First-principles data

crystal  symmetry  case  method  normal displacement across the fault (positive for expansion) [angstrom]
ZnS  F4̄3m  (112) antiphase boundary, translation state displaced in-plane from the ideal structure, arithmetic mean of two crystallographically distinct boundaries  DFT (r2SCAN)  0.237